When Ni<sub>4</sub>PtTa (space group No. 216) is calculated with r²SCAN, the N(E<sub>F</sub>) is 0.54 per eV per atom.
When Y2MnRh3 (space group R-3m) is calculated with r²SCAN, the N(E<sub>F</sub>) is 0.52 per eV per atom.